Within WC, the (110) Ti$_{2}$NbN$_{3}$ surface (#139) (film thickness 8.6 Å) (remark: doubtful: it includes the strain energy of another functional's geometry) is found to have a specific surface energy of 1.4 J/m². the (001) PdP$_{2}$ surface (#15) (film thickness 12.4 Å) was studied in r²SCAN (remark: doubtful: it includes the strain energy of another functional's geometry), where its specific surface energy equals 1.7 J/m². the (11$\bar{2}$0) ordered Cd$_{0.5}$Zn$_{0.5}$Se surface (#156) (film thickness 6.2 Å) was studied in PET-MAD-S 1.6 (machine-learned potential), where its specific surface energy equals 0.4 J/m². the (100) TaW surface (#65) (film thickness 4.8 Å) was studied in r²SCAN, where its specific surface energy equals 3.7 J/m². Within MACE-MPA-0 (machine-learned potential), the (0001) hexagonal Na$_{3}$Bi surface (#194) (film thickness 4.8 Å) is found to have a specific surface energy of 0.2 J/m². Within Tersoff (force field), the (10$\bar{1}$0) facet of bromellite (BeO) (film thickness 9.3 Å) is found to have a specific surface energy of 0.8 J/m². Within GGA-PBE, the (010) NaMnH$_{4}$ surface (#65) (film thickness 6.8 Å) (remark: doubtful: it includes the strain energy of another functional's geometry) is found to have a specific surface energy of 0.1 J/m². the (100) Ni$_{3}$Sn surface (#59) (film thickness 10.5 Å) was studied in GGA-PBEsol, where its specific surface energy equals 1.7 J/m². the (001) PdNiSi$_{2}$ surface (#11) (film thickness 11.7 Å) was studied in r²SCAN (remark: doubtful: it includes the strain energy of another functional's geometry), where its specific surface energy equals 1.8 J/m². the (311) Ni surface (film thickness 9.4 Å) was studied in GGA-PBE (remark: doubtful: it includes the strain energy of another functional's geometry), where its specific surface energy equals 2.3 J/m². In experiments on Ni (fcc, Fm-3m), the mean surface energy is 2.27 J/m² (value for 0 K). Within GGA-PBEsol, the (100) LiZnPS$_{4}$ surface (#82) (film thickness 14.3 Å) is found to have a specific surface energy of 0.3 J/m². the (010) LaYO$_{3}$ surface (#11) (film thickness 3.7 Å) was studied in MACE-MPA-0 (machine-learned potential), where its specific surface energy equals 0.9 J/m². the (110) cubic HgTe surface (#216) (film thickness 9.2 Å) was studied in r²SCAN, where its specific surface energy equals 0.1 J/m². the (11$\bar{2}$0) CaCdF$_{4}$ surface (#166) (film thickness 3.8 Å) was studied in PET-MAD-S 1.6 (machine-learned potential), where its specific surface energy equals 0.6 J/m². Within GGA-PBEsol, the (110) surface of β-Sn (I41/amd) (4.1 Å film) is found to have a specific surface energy of 0.6 J/m². Measurements on Sn (I41/amd) find a mean surface energy of 0.673 J/m² (at melting point, in vacuum, zero creep). Within SevenNet-l3i5 (machine-learned potential), the (0001) surface of Ta2MoCo9 (R-3m) (18.4 Å film) is found to have a specific surface energy of 2.2 J/m². Within GGA-PBEsol, the (010) surface of Na3AlGeSe (Ima2) (6.9 Å film) is found to have a specific surface energy of 0.3 J/m². Within GGA-PBE, the (0001) surface of Ni2O3 (R-3c) (4.4 Å film) is found to have a specific surface energy of 0.7 J/m². Within GGA-PBEsol, the (110) LuTiN$_{2}$ surface (#123) (film thickness 6.7 Å) is found to have a specific surface energy of 1.1 J/m². the (110) Fe$_{2}$CoNi surface (#123) (film thickness 4.1 Å) was studied in AM05 (remark: doubtful: it includes the strain energy of another functional's geometry), where its specific surface energy equals 2.6 J/m². Within GGA-PBEsol, the (110) PtInGa surface (#216) (film thickness 11.1 Å) (remark: doubtful: it includes the strain energy of another functional's geometry) is found to have a specific surface energy of 1.0 J/m². the (010) Ge$_{2}$BiSbTe$_{5}$ surface (#8) (film thickness 12.3 Å) was studied in GGA-PBEsol (remark: doubtful: it includes the strain energy of another functional's geometry), where its specific surface energy equals 0.3 J/m². the (11$\bar{2}$0) layered LiMoO$_{2}$ surface (#166) (film thickness 5.5 Å) was studied in revPBE (remark: doubtful: it includes the strain energy of another functional's geometry), where its specific surface energy equals 1.2 J/m². the (110) zinc-blende CdSe surface (#216) (film thickness 8.8 Å) was studied in MACE-MPA-0+D3(BJ) (machine-learned potential), where its specific surface energy equals 0.4 J/m².